Calculated properties

formula, system, theory, remark, result
amorphous SiO2 with a monoclinic HfO2(001) overlayer, O atom (bonded to 2 Si at 1.59 to 1.79 Å with an angle of 134°; 2.3 Å from the defect's centre; 4.1 Å into the amorphous SiO2 from the interface) at interstitial H (charge -1; 5.2 Å into the amorphous SiO2 from the interface) in a stack, PBEsol ΔSCF on HSE06 geometries, atoms' shifts narrowly missed their lab check; one small model of the interface, XPS binding-energy shift of O 1s from the same atom's defect-free value -2.52 eV; initial-state contribution to the O 1s core-level shift relative to the same atom without the defect -2.22 eV; final-state contribution to the O 1s core-level shift relative to the same atom without the defect -0.30 eV
monoclinic hafnium oxide, "C substitutional on O (CO), on O bonded to 3 Hf at 2.08 Å on average, magnetization 0 μB per cell at charge +2 and 1 μB per cell at charge +1, not the lowest-energy form at charge +2", HSE06, one charge is never the lowest (negative U); the spin is unsure; a lower electronic state was found; such values missed their lab check, "energy released on relaxing charge state +2 from the equilibrium geometry of charge state +1 to its own 1.25 eV; Huang–Rhys factor S for relaxation in charge state +2 from the geometry of charge state +1 31; 1D effective phonon energy ħΩ, charge +2, +2/+1 CCD 35 meV; energy released on relaxing charge state +1 from the equilibrium geometry of charge state +2 to its own 1.23 eV; Huang–Rhys factor S for relaxation in charge state +1 from the geometry of charge state +2 32; 1D effective phonon energy ħΩ, charge +1, +2/+1 CCD 33 meV"